{"compound": "Mg4Ag4Bi3Sb", "space_group": "I4mm", "method": "HISS", "density of states within about 0.4 eV of the Fermi level [states/eV per atom]": 0.129}
{"compound": "AgCu4NiAl2", "space_group": "Pm, No. 6", "method": "DFT (r2SCAN)", "density [g/cm³]": 7.791, "mean distance to the nearest neighbour [Å]": 2.541, "lattice constant a [Å]": 5.190, "lattice constant b [Å]": 4.234, "lattice constant c [Å]": 5.254, "β of the conventional cell [°]": 118.8}
{"compound": "InGa3Al2N6", "space_group": "C222, No. 21", "method": "TASK", "calculated smallest direct gap [eV]": 2.892}
{"compound": "Co5Ni2Si2Ge2", "space_group": "P3m1, No. 156", "system": "uniaxial strain ∥ [11-20]: +2%", "method": "MACE-MPA-0 (machine-learned potential)", "volume [Å³/atom]": 11.9}
{"compound": "ordered Ge0.4Si0.6", "space_group": "Imma, No. 74", "system": "(010) in-plane biaxial strain of -2%", "method": "DFT (r2SCAN)", "volume [Å³/atom]": 20.4}
{"compound": "Ta4ZrFe5", "space_group": "P4/mmm, No. 123", "system": "P = 6 GPa", "method": "hybrid DFT (HSE06)", "remark": "doubtful", "volume [Å³/atom]": 15.0}
{"compound": "Zr4NiGa", "space_group": "P4/mcc, No. 124", "method": "PET-OMat-S (machine-learned potential)", "elastic constant C11 [GPa]": 141.4, "elastic constant C12 [GPa]": 83.34, "elastic constant C13 [GPa]": 78.96, "elastic constant C33 [GPa]": 134.7, "elastic constant C44 [GPa]": 37.54}
{"compound": "chalcopyrite copper gallium disulfide", "system": "+1.5% strain along the [100] axis, no transverse cell relaxation", "method": "DFT (r2SCAN)", "hole mass (harmonic mean over directions) [m_e]": 0.462, "uniaxial stress, positive in tension [GPa]": 1.716, "experiment": "unstrained CuGaS2 (chalcopyrite, I-42d): hole mass = 0.69 m_e"}
{"compound": "hcp copper", "method": "GW (G₀W₀@PBEsol)", "calculated band gap [eV]": 0.00, "experiment": "Cu (Fm-3m): band gap = 0 eV (a metal, no gap)"}
{"compound": "Sr2PdLiAs2", "space_group": "Pmma", "method": "DFT (PBEsol)", "volume [Å³/atom]": 23.1}
{"compound": "WSeS (tungsten sulfoselenide)", "space_group": "C2/m, No. 12", "system": "C2/m configuration, 55% heteroatomic pairs", "method": "GFN1-xTB (tight binding)", "remark": "doubtful: it relaxed to a cell whose proportions differ from the given one's by over 8%", "energy relative to the C2/m order with 65% unlike pairs [meV/atom]": 2.872}
{"compound": "Ta5V2", "space_group": "R-3m, No. 166", "method": "DFT (LDA)", "density of states within about 0.2 eV of the Fermi level [states/eV per atom]": 1.399}
{"compound": "RuI3 (ruthenium(III) iodide)", "space_group": "P6_3/mcm, No. 193", "system": "shear strain of +1.5% between the [0001] and [1-100] directions", "method": "vdW-DF3-opt2", "density of states within about 0.2 eV of the Fermi level [states/eV per atom]": 0.980}
{"compound": "Al4Te3O3", "space_group": "Cm", "method": "MACE-MPA-0 (machine-learned potential)", "bulk modulus [GPa]": 49}
{"compound": "Zr3S2Se2Te2", "space_group": "P-3m1", "system": "+2% biaxial strain in the (0001) plane", "method": "DFT (LDA)", "density of states within about 0.2 eV of the Fermi level [states/eV per atom]": 0.175}
{"compound": "Ni3AuSn2", "space_group": "P6/mmm, No. 191", "method": "DFT (r2SCAN)", "density [g/cm³]": 10.14, "mean distance to the nearest neighbour [Å]": 2.596, "lattice constant a [Å]": 5.237, "lattice constant c [Å]": 4.211, "mean distance from the Sn site to its 9 nearest neighbours [Å]": 2.736}